Crystal & Space group & System & Method & Remark & Formation energy [eV per atom] \\
\hline
hexagonal ordered In$_{0.5}$Ga$_{0.5}$Se & P6$_{3}$mc & - & PET-OMAD-S+D3(BJ) (machine-learned potential) & - & -0.45 \\
hexagonal hafnium tungsten silicide Hf$_{3}$W$_{2}$Si$_{3}$ & P6$_{3}$/mcm & - & PBEsol & - & -0.67 \\
hexagonal F1 Mg1 N1 Zn1 & P$\bar{6}$m2 & - & revTPSS & doubtful: it includes the strain energy of another functional's geometry & -1.22 \\
CrOCl & - & sheet & PBEsol & - & -1.61 \\